Simulation summary

compound  space group  functional  result
CsKIrF6  P312  r2SCAN meta-GGA  energy separation to the next valence band of the same spin 0.00 eV; splitting between the highest spin-up and highest spin-down valence states 0.29 eV
Na2PaNpN4  P2/m  r2SCAN meta-GGA  energy separation to the next valence band of the same spin 0.31 eV
RbCeF4  Pnma  r2SCAN+U  energy separation to the next valence band of the same spin 0.00 eV
manganese zirconium oxide MnZrO3  R3c  r2SCAN+U  energy separation to the next valence band of the same spin 0.00 eV